Q: What does DFT (PBEsol) give for the point defect $\mathrm{Cd_{V}}$ in CuVSSe in Pmm2 (12.5% Cd)?
A: The a-axis length is 3.871 Å, the cell length b is 3.880 Å, the c lattice constant is 5.263 Å, the average distance from the impurity site to the 4 nearest atoms is 2.558 Å and the per-atom volume change ΔV/V$_0$ is 1.130 %.

Q: What does r2SCAN meta-GGA give for K$_2$S (potassium sulfide) in Fm$\bar{3}$m?
A: The longitudinal sound velocity v$_l$ (polycrystalline) is 4.289 km/s, the transverse acoustic velocity v$_T$ in polycrystalline form is 2.326 km/s and the Debye characteristic temperature from elastic data is 238.8 K.

Task: estimate the DFT (PBEsol) result for Hf$_4$CN$_3$ in C2/m.
Answer: atomic volume 11.6 Å³/atom

Task: estimate the DFT-LDA result for the (010) surface plane of Ta$_2$O$_5$ (tantalum pentoxide) in Pmmn (13.1 Å film).
Answer: valence band maximum below the vacuum level 5.81 eV

Task: estimate the DFT (PBE) result for NaLiTaNbO$_6$ in R3.
Answer: formation energy -2.66 eV/atom

Q: What does PBEsol+D3(BJ) give for the neutral point defect $\mathrm{V_{Sb}}$ (next to 4 Al) in GaAl$_2$Sb$_3$ in P3m1 (24-atom cell, from the pure elements) (remark: doubtful: it includes the strain energy of another functional's geometry)?
A: The formation energy E$_f$ is 3.59 eV.

Q: What does RPBE give for the point defect $\mathrm{Fe_{Co}}$ in HfCo$_2$ in Fd$\bar{3}$m (1 in 16)?
A: The average DOS within approximately ±0.4 eV of the Fermi level is 1.204 states/eV per atom.

Task: estimate the DFT (PBE) result for the neutral point defect $\mathrm{B_{i}}$ in TiCoGe in P31m (27-atom cell, from the pure elements).
Answer: formation energy E$_f$ 1.55 eV

Task: estimate the DFT (PBE) result for the (110) surface plane of NiFe in P4mm (7.1 Å film).
Answer: net magnetization 1.68 Bohr magnetons per atom

Q: What does r²SCANh give for Pb$_3$Zr$_2$TiO$_9$ in Cm?
A: The calculated bandgap energy is 4.02 eV.

Q: What does LAK give for HfWN$_2$ in P$\bar{6}$m2?
A: The average DOS within approximately ±0.4 eV of the Fermi level is 0.145 states/eV per atom.

Task: estimate the DFT-LDA result for the (100) surface plane of Pt2Mo-type VNi$_2$ (6.2 Å film) (remark: doubtful: it includes the strain energy of another functional's geometry).
Answer: surface energy γ 3.23 J/m²

Q: What does DFT (PBE) give for ordered InP$_{0.8}$As$_{0.2}$ in R3m?
A: The a-axis length is 4.246 Å, the c lattice constant is 51.98 Å, the crystal density is 4.744 g cm⁻³, the average nearest-neighbor distance is 2.588 Å and the shortest interatomic contact is 2.579 Å.

Q: What does HSE06 hybrid DFT give for the point defect $\mathrm{Cu_{Zn}}$ in ordered Mg$_{0.5}$Zn$_{0.5}$Se in P6$_3$mc (25% Cu) (remark: doubtful: the moment doesn't fit the electron count, so bands are partly filled on this k-mesh)?
A: The calculated largest E$_g$ near the Fermi energy is 1.253 eV, the calculated electronic gap between occupied and empty levels is 0.000 eV, the total spin moment m$_s$ of the cell is 0.750 Bohr magnetons and the maximum atom-resolved spin moment is 0.236 Bohr magnetons.

Task: estimate the HSE06@PBE result for the (11$\bar{2}$0) surface plane of wurtzite zinc sulfide in P6$_3$mc (7.7 Å film).
Answer: valence band maximum below the vacuum level 7.05 eV
As measured, ZnS (phase not stated) has an ionisation energy of 7.5 eV.

Task: estimate the MACE-MPA-0+D3(BJ) (machine-learned potential) result for the (010) surface of LaSbO4 in Pbcn (6.5 Å film).
Answer: surface energy γ 1.28 J/m²

Q: What does PET-OMAD-S (machine-learned potential) give for Mo$_3$B$_2$ in P4/mbm?
A: The formation energy is -0.43 eV/atom.

Q: What does PET-OMat-S (machine-learned potential) give for NbGeSb in P4/nmm?
A: The formation energy is -0.33 eV/atom.

Q: What does DFT-LDA give for TlPb in R$\bar{3}$m?
A: The atomic volume is 27.9 Å³/atom.

Q: What does DFT (PBEsol) give for CaNiZnP$_2$ in I$\bar{4}$m2 (remark: without LO-TO splitting)?
A: The ω$_{max}$(Γ) is 306 cm⁻¹.

Task: estimate the DFT (PBEsol) result for ZrWO$_4$ in Pc.
Answer: formation energy -2.60 eV/atom

Task: estimate the SevenNet-l3i5 (machine-learned potential) result for Al$_4$HfZrC$_5$ in R3m.
Answer: B$_0$ 176 GPa

Q: What does RPBE give for B1 strontium sulfide (remark: doubtful: it includes the strain energy of another functional's geometry)?
A: The formation energy is -2.06 eV/atom.
Measurements on SrS (Fm-3m) find a formation enthalpy of -452.3 kJ/mol (298 K).

Task: estimate the r2SCAN meta-GGA result for Sc$_6$TaNbO$_{14}$ in C2.
Answer: electron band mass 1.79 m0

Q: What does HSE06@PBE give for the (11$\bar{2}$0) surface plane of CuPt-ordered Ga$_{0.5}$Al$_{0.5}$As in R3m (6.0 Å film)?
A: The calculated minimum vertical band gap is 1.101 eV.

Task: estimate the DFT (PBE) result for the (11-20) surface of Li4Cl3Br in R-3m (7.4 Å film).
Answer: EA 1.83 eV

Q: What does r2SCAN meta-GGA give for the point defect $\mathrm{Ge_{Ga}}$ (site 1 of 2) in defect chalcopyrite cadmium gallium selenide (1 in 10)?
A: The a-axis length is 5.811 Å, the c lattice constant is 10.90 Å, the average distance from the impurity site to the 4 nearest atoms is 2.546 Å and the per-atom volume change ΔV/V$_0$ is 0.504 %.

Q: What does HSE06 hybrid DFT give for the (110) surface plane of rock-salt tin selenide (6.4 Å film)?
A: The WF is 4.09 eV.
Measurements on SnSe (Pnma) find a work function of 3.9 eV.

Task: estimate the optB88-vdW result for an isolated sheet of BiSbSeTe$_2$ in R3m (2 layers).
Answer: electron band mass 0.11 m0

Task: estimate the AM05 result for a (100) film of VO2 (about 9 Å thick, with Se for the outermost O).
Answer: WF 5.19 eV

Q: What does PET-OMat-S (machine-learned potential) give for Ni$_3$Zn$_2$Sn$_2$ in C2/m?
A: The B$_0$ is 96 GPa.

Q: What does DFT (PBE) give for the (110) surface plane of B2 CoFe (6.0 Å film)?
A: The net magnetization is 2.26 Bohr magnetons per atom.